Ba2BN2Cl [R-3m]
functional: DFT (PBEsol)
static relative permittivity: 9.2

ordered Mg0.5Cd0.25Zn0.25S [Amm2]
functional: DFT (PBEsol)
static relative permittivity: 8.0

SrMg2Se3 [Immm], at the lattice parameters of CaMg2Se3
functional: DFT (PBEsol)
static relative permittivity: 19.0

strontium metatantalate [C2/m], applied [100]–[010] shear of +2.4%
functional: DFT (r2SCAN)
static relative permittivity: 12.2
lab value: unstrained SrTa2O6 (phase not stated): static permittivity = 110

CsKRbIrH6 [F-43m]
functional: DFT (r2SCAN)
static relative permittivity: 8.6

Li2TlAlSe4 [I-4], under biaxial strain of -3% in the (001) plane
functional: DFT (r2SCAN)
static relative permittivity: 9.8

Cs2SeI4 [I4/mmm], under biaxial strain of -3% in the (001) plane
functional: DFT (r2SCAN)
static relative permittivity: 7.0

CaLaLiS3 [C2/m], at the lattice parameters of CaYLiS3
functional: DFT (PBEsol)
static relative permittivity: 18.5

RbTlS [R3m]
functional: DFT (r2SCAN)
static relative permittivity: 9.4

Cs2NaInH6 [Fm-3m]
functional: DFT (PBEsol)
static relative permittivity: 10.2

Rb2ScCl5 [P4/mmm]
functional: DFT (r2SCAN)
static relative permittivity: 7.7

MgLa2TiO6 [C2/m], +2.4% uniaxial strain along [001]
functional: DFT (r2SCAN)
static relative permittivity: 37.2
lab value: unstrained MgLa2TiO6 (P21/c): static permittivity = 27 (ceramic, microwave frequency, sol-gel)

SrCaBiSbO6 [R3]
functional: r2SCAN+D4
static relative permittivity: 27.0

ordered K0.75Rb0.25F [Cmmm]
functional: r2SCAN+D4
static relative permittivity: 5.7

K2PdSe2 [Cmc21]
functional: DFT (PBEsol)
static relative permittivity: 10.2

CsHO [Cmc21], at the lattice parameters of FrHO
functional: DFT (r2SCAN)
remark: doubtful: two programs disagree under PBEsol
static relative permittivity: 14.9